Ga2Al2Te2SeS, nanosheet by DFT (LDA) (remark: doubtful: it includes the strain energy of another functional's geometry) -> E_mix (reference: Al4Te2SeS and Ga4Te2SeS sheets of the same type) -16.50 meV atom⁻¹